Simulation summary

ZrPtS2Te2, sheet / optB86b-vdW (remark: doubtful) / electron work function: 4.63 eV
V2MoReS8, sheet, +3% uniaxial strain in its plane, at right angles to a shortest lattice vector / PBEsol / electron work function: 5.87 eV
silicon ditelluride (SiTe2), nanosheet / PBE / electron work function: 4.78 eV
VSSe, nanosheet / PBEsol / electron work function: 5.29 eV